Calculated properties

oxidative addition reaction Ir(CH2CHCH2)(CO)3 + SiH2Cl2 → Ir(CH2CHCH2)(SiH2Cl)Cl(CO)3 in the gas phase by ωB97M-V//ωB97X-D3(BJ) → Eckart κ(T) for the highest transition state at T = 100 °C 1, Eckart κ(T) for the highest transition state at T = 200 °C 1, Eckart κ(T) for the highest transition state at T = 300 °C 1, Eckart κ(T) for the highest transition state at T = 400 °C 1
the gas-phase reaction HfCpCl3 + SiH(OSiH3)3 → HfHCl3 + Si(OSiH3)3(cyclo[CHCHCHCHCH]), second reactant: a molecular model of a hydride; surface modeled: silica by ωB97M-V//ωB97X-D3(BJ) (remark: another of the model's groups binds in the highest saddle, which may lie too low) → Eckart κ(T) for the highest transition state at T = 100 °C 1, Eckart κ(T) for the highest transition state at T = 200 °C 1, Eckart κ(T) for the highest transition state at T = 300 °C 1, Eckart κ(T) for the highest transition state at T = 400 °C 1